{"compound": "Cu2MgPtSc4", "space_group": "R-3m", "method": "r2SCAN", "minimum Sc–Pt interatomic distance [Å]": 2.71, "minimum Sc–Cu interatomic distance [Å]": 2.75, "minimum Sc–Mg interatomic distance [Å]": 2.95}
{"compound": "Al3NiSi2Zr3", "space_group": "P-62m", "method": "r2SCAN", "number of electrons in occupied 3p states per Si atom": 3.0, "centroid of the occupied Si 3p PDOS (E_F = 0) [eV]": -3.52}